First-principles data

With PBEsol, we obtain for a neutral indium vacancy (VIn) in cubic indium nitride (32-atom cell, N-rich) an energy of formation of 6.6 eV. With HSE06, we obtain for a (001) film of ZrO2 (about 8 Å thick, with Se for the outermost O) a calculated bandgap energy of 1.6 eV. With r2SCAN, we obtain for In2AlAs3 (I-4m2) an a of 4.213 Å, a c-axis lattice parameter of 17.89 Å, a crystal density of 5.036 g/cm^3, a ⟨d_NN⟩ of 2.556 Å and a minimum interatomic distance of 2.489 Å. Calculations on a copper substitutional on magnesium (CuMg) (site 3 of 3) in LiMg₇ (P6̄m2) (under +0.5% of biaxial strain in the (0001) plane, 1 in 21) with r2SCAN yield an electronic density of states near the Fermi level (within about 0.4 eV) of 0.337 states/eV per atom. Calculations on CuClBr (Cm) with PBE+D3(BJ) yield a cell volume per atom of 23 Å³ per atom. With PBEsol, we obtain for a neutral nickel vacancy (VNi) in TiNiSi₄ (R3̄m) (24-atom cell) an average outward displacement of the defect's nearest neighbors of -0.058 Å and a maximum atomic displacement in the host lattice of 0.214 Å. With vdW-DF, we obtain for the AuAg (112̄0) surface (R3̄m) (7.2 Å film) a surface energy of 1.0 J m⁻². With PBE+D3(BJ), we obtain for In₂SeS (R3m) an elastic constant C13 of 14.13 GPa, an elastic constant C33 of 34.88 GPa and an elastic constant C44 of 10.47 GPa. Calculations on ScInAl₆N₈ (Cm) with PET-MAD-S 1.6 (machine-learned potential) yield a cell volume per atom of 12 Å³ per atom. Calculations on a two-dimensional crystal of Mo₄TeS₃Se₄ with Stillinger-Weber (force field) yield a mixing energy relative to isostructural MoSSe and MoTeSe sheets of 15.23 meV atom⁻¹. Calculations on the (11-20) surface of HfAuGa (P-6m2) (4.5 Å film) with PBE yield a surface energy of 1.3 J m⁻². With r2SCAN, we obtain for Zr substituting for Ti (site 6 of 7) in Ti7C3N4 (R3m) (14.3% Zr) an electronic density of states near the Fermi level (within about 0.4 eV) of 0.301 states/eV per atom. Calculations on an oxygen substitutional on nitrogen (ON) in Li3N-type sodium nitride (1 in 8) with PBEsol yield an electronic density of states near the Fermi level (within about 0.4 eV) of 0.098 states/eV per atom. Calculations on MgSnCS (R3m) with LDA yield a cell volume per atom of 20 Å³ per atom. With HSE06@PBE, we obtain for a neutral sulfur vacancy (VS) (site 3 of 4) in MgZn₄S₄Se (Cm) (30-atom cell) a calculated largest energy gap near the Fermi level of 2.546 eV and a calculated energy of the lowest unoccupied state relative to the highest occupied state of 2.546 eV. With optB88-vdW, we obtain for a neutral Mo vacancy in WMoSe3Te (Imm2) (24-atom cell, from the pure elements) (remark: doubtful: it includes the strain energy of another functional's geometry) an energy of formation of 4.4 eV.